Relaxed structures from a DFT study of interstitial O near the interface of amorphous HfO2 on amorphous In2O3

They can include metastable forms and reference structures, such as a clean host or a free molecule. Learned potentials proposed many of the starting structures, and made any amorphous part.

A periodic cell (Hf40In52O159, charge +2), relaxed in r2SCAN:
251
Lattice="11 0 0 0 11 0 0 0 26.2338" pbc="T T T"
O 7.585 3.719 0.025
O 10.94 9.434 0.031
O 10.705 4.222 0.104
O 9.557 7.205 0.239
Hf 7.763 8.177 0.174
O 5.905 9.489 0.225
Hf 5.801 5.302 0.355
In 9.742 0.105 0.541
In 2.178 5.788 0.511
O 1.131 0.665 0.584
O 4.17 6.459 0.584
O 7.675 0.916 0.69
O 2.59 3.685 0.977
O 0.013 5.209 1.09
O 2.919 9.546 1.195
In 0.764 2.609 1.282
In 5.725 0.335 1.392
In 4.58 8.283 1.549
O 3.754 1.277 1.59
O 8.725 9.418 1.612
O 9.886 1.799 1.835
O 6.68 7.289 1.781
In 10.766 8.27 1.93
In 7.95 2.831 2.075
O 5.563 4.616 2.199
O 1.458 6.975 2.232
O 0.18 4.465 2.32
In 2.201 0.038 2.52
O 6.083 1.996 2.651
In 4.162 3.063 2.702
O 8.174 4.643 3.232
O 0.352 10.018 3.165
O 5.71 10.049 3.152
O 1.373 1.915 3.261
In 7.626 9.019 3.316
In 6.463 5.976 3.545
O 4.341 7.481 3.535
O 9.679 7.521 3.664
In 10.06 5.434 3.83
In 10.277 1.324 3.873
In 2.456 6.53 3.981
O 8.259 1.893 4.05
O 3.297 4.527 4.1
In 6.384 0.89 4.531
O 2.804 10.477 4.536
O 4.254 2.084 4.613
O 10.385 3.35 4.652
In 1.49 3.53 4.668
O 7.01 7.627 4.697
O 8.001 10.345 4.886
In 4.482 9.066 4.968
O 0.856 5.546 5.099
In 0.936 9.615 5.214
In 8.279 3.55 5.435
O 6.36 5.024 5.449
O 2.325 7.984 5.527
O 10.764 0.459 5.679
In 4.773 3.733 5.804
O 9.121 5.505 5.828
In 8.888 7.573 5.751
In 3.249 0.89 6.119
O 6.669 2.398 6.133
O 5.198 10.837 6.053
O 1.825 2.602 6.475
O 10.405 8.861 6.502
In 9.033 10.559 6.636
O 4.751 8.07 6.85
In 10.71 4.949 7.096
O 4.204 5.267 7.204
In 6.091 6.332 7.17
O 9.627 3.036 7.335
In 2.887 6.958 7.307
O 4.223 2.381 7.436
O 7.622 7.903 7.378
In 0.33 1.559 7.526
O 1.898 10.867 7.495
In 5.994 1.32 7.766
O 1.627 5.164 7.956
O 7.465 10.806 8.03
In 5.929 9.245 8.29
O 10.165 0.036 8.397
O 10.189 6.566 8.352
In 2.915 3.622 8.475
O 7.36 5.053 8.559
In 0.282 9.15 8.641
O 1.794 7.755 8.83
O 4.657 10.935 8.885
In 8.321 7.013 9.191
O 5.91 7.319 9.211
O 1.526 2.138 9.325
In 8.67 3.364 9.26
In 2.623 0.276 9.528
O 6.609 2.311 9.542
O 10.513 4.253 9.699
In 0.775 6.006 9.748
O 9.517 8.811 9.765
In 8.633 10.757 9.975
O 4.024 4.205 10.108
In 6.034 4.458 10.126
O 6.602 9.809 10.427
O 1.285 9.994 10.457
O 9.342 1.737 10.605
In 5.587 0.677 10.744
In 0.329 2.885 11.036
O 7.862 4.185 11.207
In 5.704 7.833 11.246
O 3.621 0.99 11.265
O 7.918 7.189 11.256
O 3.572 7.364 11.314
O 1.624 4.724 11.446
O 0.433 7.129 11.467
O 5.744 5.739 11.813
In 1.984 8.579 11.831
In 3.633 5.342 11.941
In 9.651 8.232 11.871
O 8.931 10.245 12.077
O 6.724 1.027 12.387
In 8.224 2.503 12.356
O 0.972 1.627 12.701
O 10.197 3.691 12.778
In 7.729 5.681 12.784
In 3.088 2.095 12.928
In 0.231 5.508 12.979
O 4.351 3.663 13.12
In 10.486 0.028 13.24
O 5.795 8.723 13.16
O 0.158 9.072 13.288
In 7.2 10.225 13.372
O 9.497 6.759 13.454
O 3.07 9.085 13.542
O 9.245 1.582 13.966
O 7.162 3.509 14.048
O 1.493 4.058 14.229
O 3.994 6.087 14.18
O 3.647 1.007 14.581
Hf 0.101 2.691 14.57
O 6.759 6.017 14.591
O 0.803 6.539 14.727
Hf 4.474 8.123 14.715
O 8.7 9.288 14.747
Hf 5.346 4.369 14.775
In 2.207 10.456 14.815
O 0.474 0.587 15.086
Hf 10.435 8.058 15.132
O 6.883 0.42 15.154
Hf 2.404 5.554 15.525
Hf 7.92 2.289 15.567
O 9.648 3.704 15.586
O 1.162 8.891 15.741
O 6.121 8.449 15.827
O 3.55 3.89 15.916
O 3.83 9.798 16.08
Hf 4.9 0.663 16.188
O 5.883 2.678 16.205
O 9.255 6.602 16.294
O 3.312 7.239 16.319
Hf 7.14 6.889 16.418
Hf 8.086 10.165 16.523
O 9.114 0.935 16.572
O 0.856 2.486 16.576
O 5.664 5.42 16.686
O 10.07 9.546 16.953
Hf 9.395 4.787 17.262
Hf 0.058 0.79 17.382
O 8.016 3.3 17.425
O 1.703 5.111 17.37
Hf 2.263 8.582 17.384
O 6.223 10.755 17.468
O 3.65 1.238 17.612
Hf 2.537 3.168 17.629
O 7.847 8.432 17.75
O 1.536 10.477 17.865
Hf 6.213 4.045 17.966
O 0.646 7.551 18.149
O 7.634 5.665 18.216
O 4.368 3.519 18.539
O 10.581 4.497 18.793
Hf 9.908 8.671 18.799
O 8.437 10.451 18.823
O 1.474 1.722 18.939
O 10.065 1.589 19.043
Hf 6.545 9.718 19.119
O 3.172 9.076 19.198
Hf 2.904 0.204 19.348
Hf 1.187 5.872 19.364
O 5.833 7.872 19.356
O 2.098 3.936 19.637
O 3.145 6.272 19.584
O 9.083 7.195 19.881
O 4.943 10.784 19.875
Hf 0.218 2.968 20.125
O 6.142 4.489 20.071
Hf 7.152 6.433 20.17
O 10.475 9.928 20.254
Hf 8.912 0.643 20.421
Hf 4.062 3.74 20.505
Hf 4.028 7.692 20.484
O 7.184 1.844 20.599
O 0.529 7.452 20.682
O 3.67 1.762 20.765
O 7.144 10.288 21.069
O 0.27 4.954 21.199
O 1.938 10.787 21.194
O 8.398 5.176 21.31
O 9.541 2.534 21.355
Hf 5.58 0.831 21.487
O 5.495 6.653 21.485
Hf 0.847 9.145 21.733
Hf 7.426 3.529 21.814
Hf 9.894 6.579 21.809
O 7.792 7.652 21.947
O 1.085 2.502 21.977
O 3.169 4.753 22.009
O 2.794 8.106 22.018
O 5.356 2.917 22.155
O 9.301 0.157 22.366
O 10.024 8.549 22.648
O 4.282 10.967 22.732
Hf 2.457 1.07 22.817
Hf 8.066 9.569 22.866
Hf 1.298 4.468 23.021
Hf 10.244 1.784 23.257
O 6.474 4.8 23.281
O 0.623 6.469 23.274
Hf 6.486 6.831 23.344
O 6.822 0.358 23.564
O 8.197 2.927 23.599
Hf 4.432 4.418 23.619
O 0.781 0.605 23.745
O 6.209 8.851 23.656
O 2.973 2.826 23.834
O 9.131 6.335 23.84
O 1.187 9.036 23.829
O 10.713 3.674 23.943
O 4.552 6.461 23.89
Hf 2.653 7.333 23.943
O 2.501 5.253 24.546
Hf 5.034 10.302 24.53
Hf 10.512 7.861 24.696
O 8.656 9.091 24.802
O 3.097 0.369 24.867
In 9.025 4.604 24.948
O 3.595 8.877 24.881
O 9.359 1.196 25.028
Hf 7.375 1.725 25.071
O 6.909 6.58 25.437
O 4.891 3.896 25.541
O 5.428 1.135 25.579
O 1.402 7.436 25.659
Hf 1.88 9.935 25.657
In 3.515 2.204 25.86

A periodic cell (Hf40In52O159, charge +2), relaxed in r2SCAN:
251
Lattice="11 0 0 0 11 0 0 0 26.2338" pbc="T T T"
Hf 7.325 8.34 0.019
O 10.784 5.646 0.085
O 10.939 9.384 0.052
O 5.632 9.466 0.319
Hf 5.755 5.359 0.359
O 10.01 6.841 0.413
O 10.051 4.474 0.452
In 2.054 5.753 0.534
O 4.06 6.386 0.508
In 9.815 0.118 0.583
O 7.662 0.467 0.57
O 0.986 0.796 0.57
O 2.342 3.681 0.724
O 2.842 9.733 1.117
In 5.607 0.319 1.411
In 0.563 2.906 1.427
In 4.182 8.19 1.519
O 8.651 9.045 1.491
O 3.691 1.395 1.604
O 6.44 7.202 1.557
O 9.723 1.932 1.853
In 10.873 8.304 1.966
In 7.854 3.029 2.104
O 1.79 7.281 2.076
O 5.599 4.565 2.173
In 2.054 0.181 2.441
O 6.133 1.944 2.574
O 0.851 4.742 2.709
In 4.257 3.036 2.768
O 8.179 4.898 2.963
O 0.192 10.149 3.064
In 7.554 9.215 3.227
O 5.64 10.148 3.241
O 1.225 1.944 3.26
In 6.393 6.064 3.479
O 4.362 7.405 3.5
In 10.079 5.357 3.624
O 10.191 7.466 3.789
In 10.143 1.441 3.93
In 2.374 6.426 3.86
O 8.156 2.158 4.118
O 3.421 4.47 4.118
O 7.255 7.653 4.454
O 2.69 10.576 4.471
In 6.363 0.948 4.59
In 1.487 3.595 4.598
O 4.394 2.009 4.655
O 10.366 3.449 4.723
O 8.042 10.53 4.784
In 4.272 9.066 4.875
In 0.81 9.618 5.063
O 2.269 8.063 5.292
O 6.372 5.053 5.411
O 1.249 5.575 5.506
In 8.249 3.639 5.623
O 10.694 0.491 5.671
O 9.213 5.519 5.691
In 8.986 7.551 5.659
In 4.776 3.73 5.843
In 3.199 0.877 6.13
O 5.125 10.705 6.142
O 6.657 2.411 6.263
O 1.812 2.55 6.374
O 10.379 8.918 6.478
In 8.982 10.555 6.649
O 4.629 7.939 6.665
In 10.755 4.961 7.027
In 2.637 6.767 7.021
O 4.163 5.217 7.228
In 6.017 6.349 7.181
O 7.589 7.913 7.182
O 9.62 3.122 7.407
In 0.328 1.592 7.514
O 4.177 2.343 7.467
O 1.877 10.892 7.577
In 5.977 1.376 7.907
In 5.739 9.332 7.916
O 7.4 10.776 8.043
O 1.577 5.051 8.101
O 10.099 6.498 8.296
O 10.115 0.117 8.383
In 2.952 3.625 8.559
O 7.29 5.131 8.578
O 1.703 7.718 8.593
In 0.363 9.282 8.589
O 4.695 10.947 9.001
In 8.278 7.17 9.086
O 5.955 7.615 9.115
O 1.503 2.165 9.339
In 8.697 3.479 9.343
In 2.654 0.343 9.591
O 6.62 2.37 9.63
In 0.713 6.071 9.714
O 9.557 8.871 9.692
O 10.472 4.347 9.922
In 8.618 10.807 9.993
O 4.049 4.209 10.174
In 6.044 4.48 10.183
O 1.34 9.991 10.441
O 9.331 1.799 10.63
O 6.676 9.991 10.799
In 5.574 0.792 10.887
In 0.353 2.886 11.08
O 7.929 7.295 11.182
In 5.69 7.99 11.175
O 3.595 1.126 11.328
O 7.85 4.259 11.29
O 3.579 7.432 11.252
O 0.463 7.159 11.447
O 1.666 4.738 11.51
O 5.742 5.886 11.744
In 9.691 8.273 11.81
In 2.002 8.605 11.858
In 3.655 5.42 11.957
O 9.027 10.287 12.067
In 8.277 2.58 12.426
O 6.733 1.173 12.516
O 0.967 1.602 12.734
In 7.685 5.852 12.743
O 10.232 3.683 12.857
In 0.232 5.511 12.944
In 3.047 2.229 13.033
O 4.445 3.705 13.113
O 5.836 8.68 13.194
In 7.207 10.25 13.244
In 10.506 0.012 13.303
O 0.206 9.058 13.288
O 9.509 6.796 13.41
O 3.12 9.075 13.556
O 9.272 1.574 14.017
O 7.201 3.508 14.158
O 1.595 3.953 14.225
O 3.985 6.09 14.166
O 3.658 1.02 14.606
Hf 0.126 2.668 14.602
O 6.725 6.041 14.577
O 0.791 6.457 14.734
Hf 4.527 8.103 14.716
O 8.733 9.287 14.701
Hf 5.396 4.341 14.792
In 2.244 10.442 14.821
O 0.503 0.56 15.134
Hf 10.445 8.036 15.11
O 6.894 0.368 15.16
Hf 2.431 5.519 15.518
Hf 7.939 2.23 15.606
O 9.688 3.665 15.638
O 1.19 8.849 15.723
O 3.591 3.869 15.936
O 6.17 8.44 15.864
O 3.857 9.767 16.089
Hf 4.932 0.628 16.191
O 5.904 2.623 16.26
O 9.249 6.561 16.281
O 3.342 7.194 16.334
Hf 7.157 6.852 16.433
Hf 8.082 10.094 16.49
O 9.127 0.859 16.604
O 0.88 2.457 16.615
O 5.706 5.377 16.702
O 10.065 9.447 16.927
Hf 9.412 4.756 17.279
Hf 0.077 0.757 17.393
O 1.726 5.068 17.372
Hf 2.274 8.538 17.37
O 8.048 3.259 17.464
O 6.248 10.717 17.492
O 3.671 1.194 17.632
Hf 2.57 3.13 17.636
O 7.862 8.383 17.779
O 1.54 10.432 17.872
Hf 6.238 3.995 17.982
O 0.66 7.499 18.136
O 7.653 5.63 18.246
O 4.394 3.477 18.564
O 10.599 4.46 18.815
Hf 9.91 8.62 18.787
O 8.47 10.392 18.854
O 1.494 1.675 18.962
O 10.081 1.54 19.072
Hf 6.579 9.681 19.136
O 3.178 9.031 19.201
Hf 2.923 0.162 19.344
Hf 1.22 5.82 19.347
O 5.853 7.833 19.383
O 2.117 3.888 19.65
O 3.178 6.219 19.569
O 9.084 7.169 19.926
O 4.965 10.734 19.899
Hf 0.232 2.922 20.133
O 6.175 4.439 20.096
Hf 7.165 6.396 20.181
O 10.504 9.877 20.246
Hf 8.948 0.575 20.453
Hf 4.083 3.693 20.524
Hf 4.045 7.644 20.471
O 7.206 1.779 20.601
O 0.56 7.388 20.658
O 3.684 1.716 20.798
O 7.168 10.233 21.12
O 0.281 4.896 21.221
O 1.944 10.753 21.198
O 9.55 2.491 21.379
O 8.395 5.156 21.355
Hf 5.612 0.773 21.503
O 5.509 6.601 21.517
Hf 0.868 9.091 21.69
Hf 7.449 3.464 21.799
Hf 9.942 6.508 21.802
O 1.072 2.446 22.001
O 3.199 4.737 22.002
O 7.742 7.689 21.994
O 2.828 8.08 22.009
O 5.393 2.877 22.173
O 9.344 0.096 22.41
O 10.046 8.484 22.617
O 4.286 10.894 22.727
Hf 2.473 1.042 22.798
Hf 8.124 9.514 22.942
Hf 1.324 4.417 23.04
O 0.678 6.449 23.241
Hf 10.268 1.757 23.302
O 6.543 4.742 23.345
Hf 6.532 6.762 23.359
O 6.796 0.261 23.577
O 8.204 2.794 23.576
Hf 4.45 4.391 23.634
O 0.821 0.561 23.807
O 2.973 2.82 23.779
O 9.202 6.26 23.827
O 1.162 9.013 23.785
O 4.615 6.446 23.941
Hf 2.693 7.304 23.934
O 10.753 3.645 24.045
O 6.375 8.749 24.09
O 2.53 5.245 24.498
Hf 4.996 10.331 24.545
Hf 10.588 7.785 24.642
In 8.857 4.488 24.84
O 3.552 8.918 24.842
O 3.112 0.416 24.855
O 8.785 8.89 24.859
O 9.392 1.16 25.054
Hf 7.385 1.607 25.137
O 7.067 6.458 25.438
O 5.405 1.111 25.614
O 4.828 3.903 25.559
O 1.468 7.454 25.608
Hf 1.801 10.015 25.553
In 3.421 2.25 25.853
O 7.48 3.487 26.204

A periodic cell (Hf40In52O159), relaxed in r2SCAN:
251
Lattice="11 0 0 0 11 0 0 0 26.2338" pbc="T T T"
O 10.912 9.487 0.025
Hf 7.734 8.177 0.214
Hf 5.751 5.329 0.328
O 5.867 9.486 0.251
O 9.524 7.267 0.355
O 10.349 4.295 0.488
O 4.073 6.41 0.53
In 9.825 0.216 0.61
O 1.071 0.819 0.579
In 2.036 5.792 0.596
O 7.687 0.905 0.718
O 2.627 3.677 0.948
O 2.896 9.656 1.129
In 5.69 0.331 1.394
In 0.722 2.9 1.435
In 4.429 8.249 1.448
O 3.752 1.293 1.591
O 6.564 7.217 1.685
O 8.661 9.442 1.662
O 9.865 1.944 1.896
In 10.74 8.322 1.912
In 7.888 2.844 2.048
O 1.585 7.275 2.116
O 5.566 4.58 2.153
In 2.119 0.126 2.442
O 6.071 1.978 2.658
In 4.168 3.05 2.71
O 0.919 4.729 2.793
O 8.154 4.667 3.14
O 0.226 10.149 3.083
O 5.603 10.114 3.216
O 1.348 1.93 3.296
In 7.504 9.164 3.325
O 4.321 7.419 3.443
In 6.38 5.991 3.494
In 10.084 5.33 3.564
O 9.989 7.443 3.714
In 2.361 6.434 3.82
In 10.258 1.404 3.919
O 8.222 1.953 4.09
O 3.442 4.498 4.151
O 7.15 7.593 4.534
O 2.696 10.545 4.498
In 6.322 0.925 4.585
In 1.517 3.602 4.631
O 4.323 2.003 4.655
O 10.387 3.416 4.731
In 4.257 9.035 4.854
O 7.883 10.41 4.947
In 0.81 9.592 5.06
O 2.253 8.04 5.292
In 8.233 3.614 5.423
O 6.351 5.034 5.434
O 1.242 5.582 5.531
O 10.707 0.456 5.694
O 9.207 5.489 5.663
In 8.947 7.516 5.661
In 4.757 3.714 5.824
In 3.184 0.87 6.13
O 6.661 2.407 6.209
O 5.099 10.699 6.164
O 1.809 2.555 6.417
O 10.368 8.881 6.468
O 4.614 7.923 6.656
In 8.984 10.537 6.667
In 10.728 4.924 6.996
In 2.603 6.729 7.001
O 4.143 5.198 7.241
In 5.999 6.339 7.173
O 7.577 7.898 7.207
O 9.633 3.091 7.424
In 0.31 1.591 7.527
O 4.186 2.332 7.474
O 1.872 10.887 7.598
In 5.991 1.371 7.871
In 5.729 9.328 7.891
O 1.539 5.019 8.114
O 7.397 10.771 8.08
O 10.066 6.455 8.287
O 10.116 0.095 8.396
In 2.945 3.614 8.547
O 7.268 5.14 8.597
O 1.683 7.694 8.582
In 0.368 9.276 8.583
O 4.699 10.946 9.009
In 8.264 7.156 9.092
O 5.926 7.628 9.119
In 8.687 3.482 9.325
O 1.492 2.159 9.357
In 2.654 0.342 9.595
O 6.615 2.372 9.605
In 0.678 6.062 9.701
O 9.558 8.852 9.694
O 10.431 4.362 9.986
In 8.615 10.798 9.995
O 4.031 4.191 10.18
In 6.025 4.47 10.182
O 1.344 9.979 10.439
O 9.32 1.798 10.626
O 6.67 9.99 10.84
In 5.573 0.8 10.866
In 0.341 2.878 11.085
O 7.914 7.296 11.187
In 5.672 7.991 11.174
O 3.594 1.123 11.335
O 7.826 4.254 11.293
O 3.562 7.426 11.257
O 0.454 7.149 11.442
O 1.66 4.723 11.527
O 5.727 5.885 11.74
In 9.682 8.266 11.812
In 1.989 8.599 11.864
In 3.643 5.414 11.96
O 9.03 10.286 12.06
In 8.274 2.582 12.424
O 6.723 1.187 12.503
O 0.955 1.595 12.739
In 7.668 5.848 12.742
O 10.221 3.68 12.87
In 0.22 5.508 12.942
In 3.034 2.235 13.03
O 4.441 3.703 13.117
O 5.825 8.672 13.195
In 7.19 10.253 13.221
O 0.203 9.05 13.287
In 10.486 10.998 13.329
O 9.497 6.79 13.405
O 3.115 9.081 13.553
O 9.264 1.574 14.015
O 7.199 3.507 14.16
O 1.589 3.949 14.228
O 3.977 6.093 14.166
O 3.648 1.024 14.6
Hf 0.119 2.667 14.605
O 6.716 6.037 14.579
O 0.782 6.455 14.73
Hf 4.519 8.105 14.721
O 8.738 9.304 14.673
Hf 5.389 4.34 14.8
In 2.242 10.442 14.828
O 6.893 0.37 15.143
O 0.501 0.559 15.138
Hf 10.44 8.04 15.12
Hf 2.423 5.522 15.525
Hf 7.934 2.229 15.608
O 9.681 3.66 15.646
O 1.196 8.841 15.722
O 3.587 3.876 15.933
O 6.17 8.439 15.851
O 3.861 9.77 16.08
Hf 4.923 0.638 16.191
O 5.898 2.624 16.254
O 9.24 6.554 16.27
O 3.337 7.198 16.335
Hf 7.152 6.851 16.44
Hf 8.081 10.094 16.477
O 9.134 0.855 16.59
O 0.883 2.464 16.608
O 5.699 5.377 16.706
O 10.053 9.406 16.892
Hf 9.404 4.757 17.291
Hf 0.083 0.778 17.403
O 1.72 5.076 17.37
Hf 2.267 8.535 17.388
O 8.041 3.251 17.467
O 6.248 10.733 17.474
O 3.661 1.193 17.622
Hf 2.562 3.144 17.649
O 7.851 8.387 17.757
O 1.522 10.432 17.873
Hf 6.239 4 17.995
O 7.652 5.629 18.237
O 0.658 7.508 18.152
O 4.394 3.472 18.554
O 10.6 4.469 18.81
Hf 9.905 8.631 18.79
O 8.478 10.4 18.811
O 1.494 1.687 18.954
O 10.081 1.565 19.055
Hf 6.573 9.687 19.117
O 3.188 9.053 19.186
O 5.853 7.842 19.349
Hf 2.924 0.165 19.362
Hf 1.205 5.836 19.384
O 2.122 3.904 19.638
O 3.153 6.272 19.56
O 9.095 7.168 19.885
O 4.967 10.732 19.898
O 6.156 4.455 20.086
Hf 0.238 2.935 20.15
Hf 7.164 6.403 20.195
O 10.488 9.882 20.249
Hf 8.934 0.597 20.427
Hf 4.092 3.674 20.526
Hf 4.048 7.67 20.484
O 7.206 1.805 20.594
O 0.542 7.398 20.69
O 3.681 1.709 20.775
O 7.186 10.247 21.06
O 0.291 4.905 21.22
O 1.939 10.751 21.196
O 8.425 5.132 21.3
O 9.56 2.486 21.37
Hf 5.623 0.779 21.52
O 5.51 6.644 21.485
Hf 0.854 9.1 21.733
Hf 7.447 3.491 21.826
Hf 9.912 6.535 21.835
O 1.095 2.449 21.981
O 3.184 4.711 21.977
O 7.815 7.607 21.955
O 2.81 8.077 22.01
O 5.379 2.86 22.156
O 9.333 0.102 22.367
O 10.036 8.489 22.663
O 4.276 10.928 22.724
Hf 2.47 1.043 22.819
Hf 8.097 9.523 22.881
Hf 1.32 4.435 23.066
O 6.475 4.782 23.236
Hf 10.255 1.734 23.282
O 0.635 6.441 23.281
Hf 6.521 6.808 23.371
O 6.81 0.356 23.524
O 8.22 2.893 23.6
Hf 4.432 4.423 23.616
O 6.212 8.844 23.638
O 0.804 0.566 23.787
O 2.955 2.823 23.815
O 1.187 9.024 23.792
O 9.143 6.259 23.863
O 4.595 6.466 23.901
O 10.758 3.589 23.987
Hf 2.672 7.326 23.957
O 2.566 5.265 24.478
Hf 5.039 10.294 24.527
Hf 10.523 7.74 24.759
O 8.633 8.988 24.789
O 3.112 0.383 24.851
O 3.6 8.893 24.876
O 9.338 1.136 25.023
In 9.098 4.524 24.998
Hf 7.371 1.72 25.094
O 6.927 6.561 25.426
O 4.89 3.874 25.51
O 5.434 1.117 25.582
O 1.448 7.531 25.639
Hf 1.827 9.969 25.589
In 3.467 2.209 25.863
O 0.191 5.287 26.005
O 7.536 3.651 26.211

A periodic cell (Hf40In52O159, charge +2), relaxed in r2SCAN:
251
Lattice="11 0 0 0 11 0 0 0 26.2338" pbc="T T T"
O 7.769 3.593 0.004
O 10.862 9.261 0.072
O 5.903 9.422 0.244
Hf 7.743 8.076 0.271
O 10.952 4.492 0.386
Hf 5.577 5.423 0.368
In 9.71 0.017 0.506
In 1.9 5.626 0.498
O 1.1 0.56 0.594
O 7.686 0.856 0.647
O 3.901 6.425 0.61
O 2.579 3.589 1.028
In 0.75 2.527 1.299
O 9.32 6.938 1.284
O 2.759 9.426 1.263
In 5.788 0.313 1.396
In 4.485 8.262 1.493
O 3.788 1.194 1.598
O 8.652 9.44 1.615
O 6.47 7.203 1.708
O 9.896 1.649 1.824
O 10.567 4.257 1.825
In 8.039 2.874 2.047
In 10.85 8.355 2.096
O 5.511 4.65 2.185
O 1.156 6.643 2.332
In 2.239 0.017 2.563
O 6.129 2.038 2.581
In 4.19 3.041 2.682
O 5.774 10.117 3.208
O 1.401 1.881 3.263
O 8.155 4.684 3.263
O 0.398 10.036 3.277
In 7.701 9.109 3.394
In 6.471 6 3.526
O 4.251 7.549 3.501
In 10.146 5.501 3.57
O 9.663 7.621 3.764
In 10.273 1.284 3.872
O 8.277 1.932 4.012
In 2.458 6.521 3.99
O 3.301 4.51 4.105
O 10.403 3.394 4.428
In 6.408 0.965 4.514
O 4.326 2.085 4.597
O 2.876 10.467 4.565
In 1.486 3.512 4.65
O 6.956 7.696 4.67
In 4.597 9.088 4.946
O 8.068 10.444 4.915
O 0.842 5.529 5.034
In 8.316 3.627 5.337
O 6.34 5.099 5.441
In 1.02 9.671 5.365
O 2.283 7.95 5.551
O 10.783 0.504 5.706
O 9.172 5.526 5.729
In 4.789 3.769 5.784
In 8.907 7.566 5.765
In 3.311 0.905 6.123
O 6.721 2.474 6.118
O 5.27 10.874 6.074
O 1.86 2.601 6.454
O 10.424 8.882 6.56
In 9.072 10.573 6.679
O 4.757 8.105 6.842
In 10.743 5.011 7.003
O 4.209 5.286 7.215
In 6.089 6.356 7.181
O 9.701 3.092 7.296
In 2.903 6.981 7.321
O 4.262 2.414 7.415
O 7.631 7.919 7.364
O 1.924 10.851 7.449
In 0.354 1.595 7.534
In 6.046 1.361 7.738
O 1.63 5.167 7.936
O 7.493 10.83 8.054
O 10.184 6.549 8.34
In 5.938 9.284 8.284
O 10.207 0.064 8.43
In 2.941 3.642 8.459
O 7.374 5.071 8.563
In 0.286 9.145 8.668
O 1.798 7.746 8.85
O 4.672 10.978 8.867
In 8.708 3.395 9.237
In 8.325 7.027 9.187
O 5.92 7.351 9.196
O 1.561 2.14 9.314
In 2.643 0.275 9.519
O 6.639 2.33 9.529
In 0.773 5.986 9.738
O 10.529 4.25 9.754
O 9.516 8.816 9.768
In 8.648 10.775 9.989
O 4.042 4.198 10.104
In 6.054 4.448 10.127
O 6.598 9.822 10.428
O 1.311 9.994 10.454
O 9.355 1.753 10.599
In 5.6 0.703 10.731
In 0.351 2.863 11.05
O 7.88 4.192 11.215
In 5.705 7.841 11.238
O 3.633 0.986 11.267
O 7.92 7.201 11.254
O 3.583 7.354 11.308
O 1.643 4.713 11.457
O 0.437 7.118 11.458
O 5.753 5.743 11.801
In 1.994 8.563 11.827
In 3.649 5.33 11.942
In 9.66 8.224 11.875
O 8.945 10.239 12.078
O 6.749 1.029 12.373
In 8.249 2.509 12.36
O 0.984 1.602 12.709
O 10.216 3.671 12.799
In 7.729 5.691 12.777
In 3.098 2.08 12.939
In 0.243 5.493 12.976
O 4.372 3.644 13.117
O 5.807 8.709 13.161
In 10.488 0.002 13.268
O 0.173 9.051 13.288
In 7.204 10.22 13.359
O 9.507 6.744 13.452
O 3.082 9.059 13.542
O 9.255 1.564 13.974
O 7.171 3.474 14.066
O 1.512 4.028 14.235
O 4.001 6.062 14.18
O 3.66 0.982 14.587
Hf 0.113 2.67 14.579
O 6.762 5.989 14.59
O 0.808 6.505 14.738
Hf 4.487 8.097 14.715
O 8.716 9.275 14.731
Hf 5.361 4.333 14.779
In 2.221 10.43 14.817
O 0.489 0.564 15.098
Hf 10.443 8.032 15.137
O 6.89 0.389 15.155
Hf 2.42 5.524 15.527
Hf 7.932 2.256 15.578
O 9.66 3.673 15.605
O 1.176 8.862 15.738
O 6.139 8.421 15.823
O 3.563 3.855 15.919
O 3.845 9.767 16.082
Hf 4.913 0.63 16.195
O 5.893 2.642 16.216
O 9.255 6.568 16.298
O 3.326 7.211 16.322
Hf 7.144 6.853 16.424
Hf 8.091 10.124 16.518
O 9.125 0.891 16.576
O 0.868 2.459 16.59
O 5.672 5.383 16.689
O 10.071 9.481 16.937
Hf 9.398 4.756 17.278
Hf 0.072 0.763 17.387
O 8.025 3.264 17.44
O 1.733 5.078 17.381
Hf 2.27 8.552 17.385
O 6.237 10.725 17.478
O 3.663 1.195 17.624
Hf 2.554 3.131 17.635
O 7.844 8.396 17.751
O 1.545 10.446 17.864
Hf 6.22 4.011 17.974
O 0.66 7.509 18.141
O 7.635 5.632 18.226
O 4.38 3.472 18.547
O 10.6 4.457 18.797
Hf 9.915 8.629 18.792
O 8.461 10.403 18.827
O 1.489 1.683 18.95
O 10.077 1.551 19.049
Hf 6.562 9.677 19.124
O 3.155 9.034 19.22
Hf 2.919 0.165 19.362
Hf 1.214 5.829 19.358
O 5.832 7.836 19.369
O 2.114 3.895 19.649
O 3.165 6.229 19.613
O 9.078 7.165 19.877
O 4.955 10.723 19.902
Hf 0.233 2.926 20.129
O 6.133 4.454 20.078
Hf 7.141 6.394 20.186
O 10.508 9.878 20.244
Hf 8.931 0.594 20.433
Hf 4.081 3.689 20.515
Hf 4.036 7.66 20.511
O 7.204 1.791 20.618
O 0.55 7.397 20.67
O 3.686 1.714 20.775
O 7.173 10.234 21.071
O 0.273 4.898 21.21
O 1.945 10.746 21.21
O 8.411 5.119 21.265
O 9.571 2.486 21.362
Hf 5.603 0.776 21.519
O 5.492 6.621 21.515
Hf 0.869 9.09 21.715
Hf 7.455 3.48 21.835
Hf 9.894 6.515 21.774
O 1.091 2.465 22.008
O 3.188 4.688 22.034
O 7.797 7.606 21.955
O 2.812 8.048 22.065
O 5.38 2.853 22.17
O 9.322 0.106 22.376
O 10.039 8.509 22.621
Hf 2.458 1.016 22.844
O 4.273 10.919 22.752
Hf 8.051 9.534 22.884
Hf 1.318 4.419 23.022
Hf 10.249 1.755 23.272
O 6.482 4.75 23.257
O 0.645 6.429 23.259
Hf 6.513 6.777 23.367
O 6.817 0.31 23.537
O 8.266 2.88 23.586
Hf 4.462 4.341 23.634
O 6.183 8.81 23.631
O 0.785 0.559 23.781
O 9.153 6.24 23.761
O 1.185 8.994 23.838
O 3.015 2.752 23.854
O 4.57 6.381 23.958
Hf 2.677 7.264 23.996
O 10.816 3.609 24.101
Hf 5.034 10.254 24.539
O 2.49 5.182 24.556
Hf 10.532 7.821 24.583
O 8.633 8.942 24.823
O 3.095 0.296 24.91
O 9.354 1.092 24.995
O 3.58 8.822 24.958
Hf 7.4 1.72 25.074
In 9.202 4.605 25.094
O 6.819 6.562 25.449
O 5.446 1.085 25.562
O 4.921 3.846 25.569
O 1.344 7.356 25.654
Hf 1.834 9.885 25.672
In 3.548 2.143 25.877
O 9.421 6.68 26.087
